First-principles data

compound  symmetry  case  method  valence band maximum below the vacuum level [eV]
LiBaBi  No. 129  (100) surface plane, 7.5 Å thick film  r²SCAN  3.17
Ba2SrB2O6  No. 12  (100) surface plane, 8.5 Å thick film  HSE06  4.89